Q: What does r2SCAN give for Hf6WZn5 in Cmmm?
A: The interband ε2 (3 eV) is 19 and the interband ε2 (5 eV) is 8.4.

Task: estimate the r2SCAN result for Ta3B2S in P6_3/mmc.
Answer: interband ε2 (3 eV) 13 and interband ε2 (5 eV) 11

Task: estimate the r2SCAN result for the Mg-Ni-Sn compound Mg2NiSn2 in C2/m.
Answer: interband ε2 (0.5 eV) 45, interband ε2 (0.75 eV) 36, interband ε2 (1 eV) 30, interband ε2 (1.25 eV) 25, interband ε2 (1.5 eV) 23 and interband ε2 (2 eV) 28

Task: estimate the r2SCAN result for L12 MnPd3 in Pm-3m.
Answer: interband ε2 (3 eV) 12 and interband ε2 (5 eV) 5.4

Q: What does r2SCAN give for Ni2PdSi4 in R-3m?
A: The interband ε2 (3 eV) is 15 and the interband ε2 (5 eV) is 9.5.

Task: estimate the r2SCAN result for the Pd-Zr-In compound Pd2ZrIn in Fm-3m.
Answer: interband ε2 (0.5 eV) 45, interband ε2 (0.75 eV) 50, interband ε2 (1 eV) 34, interband ε2 (1.25 eV) 18, interband ε2 (1.5 eV) 12 and interband ε2 (2 eV) 9.7

Q: What does r2SCAN give for Nb2NiPd in P4/mmm?
A: The interband ε2 (3 eV) is 16 and the interband ε2 (5 eV) is 12.

Task: estimate the r2SCAN result for Ba2Mg3Ag in R-3m.
Answer: interband ε2 (0.5 eV) 65, interband ε2 (0.75 eV) 44, interband ε2 (1 eV) 38, interband ε2 (1.25 eV) 23, interband ε2 (1.5 eV) 21 and interband ε2 (2 eV) 10